formula	symmetry	functional	result
WMo2Cr	P4/mmm	r2SCAN	magnitude of the W spin magnetic moment with spin-orbit coupling 0.15 μ_B; magnitude of the Mo spin magnetic moment with spin-orbit coupling 0.31 μ_B; magnitude of the Cr spin magnetic moment with spin-orbit coupling 0.79 μ_B; spin contribution to the total magnetic moment with SOC 0.22 μB per formula unit
C4H12BKO12Sr	P1	r2SCAN+rVV10 shifted to the HSE06 gap	refractive index n (λ → ∞) 1.56; ion-clamped dielectric constant 2.44; n(589 nm) 1.58; birefringence in the long-wavelength limit 0.089; 589 nm birefringence 0.094; Abbe coefficient 70